r2SCAN+rVV10 run on orthorhombic As₄In₂Pt₃ [Pca2₁], no spin finished: density = 10.80 g/cm³, cohesive energy = 4.49 eV/atom, states at Fermi level = 0.234 per eV per atom
r2SCAN+rVV10 run on orthorhombic Nd₂Pd₃Sb₄ [Pmma] finished: density = 8.71 g/cm³, energy above competing phases = 37 meV/atom, states at Fermi level = 0.39 per eV per atom
r2SCAN run on CuAu-I-type MnPd finished: density = 9.12 g/cm³, energy above competing phases = -79 meV/atom, cohesive energy = 4.21 eV/atom, states at Fermi level = 0.11 per eV per atom
r2SCAN+U run on ZnFeInO4 [P-6m2] finished: density = 6.00 g/cm³, energy above competing phases = 11 meV/atom
r2SCAN run on tetragonal Cr₄Ga₃Ni [P4̄m2] finished: density = 7.10 g/cm³, energy above competing phases = 103 meV/atom, cohesive energy = 3.47 eV/atom, states at Fermi level = 0.56 per eV per atom
r2SCAN+rVV10 run on trigonal Ni₃SnTe₄ [P3̄m1] finished: density = 7.82 g/cm³, energy above competing phases = -1 meV/atom, cohesive energy = 3.80 eV/atom, states at Fermi level = 0.58 per eV per atom
r2SCAN run on monoclinic Al₂O₃ [C2/m] finished: density = 3.84 g/cm³, energy above competing phases = 55 meV/atom, cohesive energy = 6.39 eV/atom [experimental value: density 3.56 g/cm³ (θ, 293 K); Al2O3 (phase not stated): cohesive energy 734.05 kcal/mol, or 6.3663 eV per atom (enthalpy of atomisation at 298.15 K)]
r2SCAN+U run on BeMn2F6 [Pnma] finished: density = 3.87 g/cm³, energy above competing phases = 24 meV/atom
r2SCAN+U run on orthorhombic BaF₄Mn [Cmc2₁] finished: density = 4.66 g/cm³, energy above competing phases = -5 meV/atom [experimental value: density 4.66 g/cm³ (single crystal, X-ray density, single-crystal X-ray diffraction)]
r2SCAN+U run on tetragonal MnO₄V₂ [I4₁/a] finished: density = 4.72 g/cm³, energy above competing phases = -59 meV/atom [experimental value: MnO4V2 (cubic spinel, Fd-3m): density 4.76 g/cm³ (pycnometry)]
r2SCAN run on orthorhombic Cu₂Ge₂RhSi₂Ti₂ [Cmcm] finished: density = 6.85 g/cm³, energy above competing phases = 159 meV/atom, cohesive energy = 4.79 eV/atom, states at Fermi level = 0.44 per eV per atom
r2SCAN run on NbO [Pm-3m] finished: density = 7.23 g/cm³, energy above competing phases = -51 meV/atom, cohesive energy = 6.85 eV/atom, states at Fermi level = 0.35 per eV per atom [experimental value: density 7.3 g/cm³ (X-ray), cohesive energy 7.3 eV per atom (heat of atomization of crystalline solid)]